At the r²SCAN level, barium replacing strontium (Ba_Sr) in hexagonal Ga2Sr [P6/mmm, hexagonal] (1 in 8) shows a unit-cell parameter a of 4.316 angstrom, a c of 4.861 angstrom, a mean dopant–neighbour distance over the 12 closest atoms of 3.508 angstrom and a ΔV_atom/V_atom of 1.702 %.
At the PBEsol level, a sheet of Ta3Br8 shows a unit-cell parameter a of 6.994 angstrom, a mean NN distance of 2.604 angstrom, a thickness between the outermost atoms of 3.748 angstrom and an average distance from Br to its 2 nearest neighbors of 2.622 angstrom.
According to PBEsol, a (100) film of NbO4W (about 10 Å thick ({110} on the underlying tetragonal axes)) has a unit-cell parameter a of 2.763 angstrom, a b lattice parameter of 7.036 angstrom, a mean NN distance of 1.958 angstrom and a thickness between the outermost atoms of 9.842 angstrom.
At the PBEsol level, ZrTiSn2 [Pmn21] shows a unit-cell parameter a of 4.229 angstrom, a b lattice parameter of 7.152 angstrom, a c of 5.564 angstrom, a mass per unit volume of 7.432 g cm⁻³, a mean NN distance of 2.797 angstrom and a shortest interatomic distance of 2.764 angstrom.
According to r2SCAN+D3(BJ), orthorhombic BiSbSe3 [Pnma, orthorhombic] has a unit-cell parameter a of 11.88 angstrom, a b lattice parameter of 4.060 angstrom and a c of 11.56 angstrom.
According to PBEsol, germanium replacing gallium (Ge_Ga) in rhombohedral GaInO3 [R3c, rhombohedral] (1 in 8) has a unit-cell parameter a of 5.286 angstrom, a c of 13.84 angstrom, a mean dopant–neighbour distance over the 6 closest atoms of 1.953 angstrom and a ΔV_atom/V_atom of 0.921 %.
At the LDA level, zinc-blende CSn shows a unit-cell parameter a of 5.001 angstrom, a mass per unit volume of 6.944 g cm⁻³, a mean NN distance of 2.165 angstrom and an average distance from Sn to its 4 nearest neighbors of 2.165 angstrom.
At the PBE level, tin replacing indium (Sn_In) in trigonal AlGaInP3 [P3m1, trigonal] (1 in 4) shows a unit-cell parameter a of 4.009 angstrom, a c of 9.807 angstrom, a mean dopant–neighbour distance over the 4 closest atoms of 2.542 angstrom and a ΔV_atom/V_atom of 0.494 %.